First-principles data

* beta-gallia (C2/m), substitutional Be on the Ga site adjacent to substitutional Ge on the Ga site, charge +1, spin 1/2, on the Ga site with 4 O at a mean 1.84 Å and the Ga site with 4 O at a mean 1.84 Å, about C1 symmetry, nucleus: Ga with 6 O at 1.91 to 2.09 Å, 2.09 Å from the atom with the most spin: HSE06 hybrid DFT (remark: the isotropic part lacks core polarization) smallest-magnitude principal value of the ⁶⁹Ga hyperfine tensor -50.4 MHz, intermediate-magnitude principal value of the ⁶⁹Ga hyperfine tensor -50.9 MHz, largest-magnitude principal value of the ⁶⁹Ga hyperfine tensor -53.4 MHz
* hexagonal gallium(III) nitride, substitutional Mg on the Ga site adjacent to substitutional Zn on the Ga site, charge -1, spin 1/2, about C1 symmetry, nucleus: Ga with 4 N at 1.93 to 1.95 Å, 3.64 Å from the atom with the most spin: HSE06 hybrid DFT (remark: the isotropic part lacks core polarization) smallest-magnitude principal value of the ⁶⁹Ga hyperfine tensor -20.8 MHz, intermediate-magnitude principal value of the ⁶⁹Ga hyperfine tensor -21.7 MHz, largest-magnitude principal value of the ⁶⁹Ga hyperfine tensor -22.4 MHz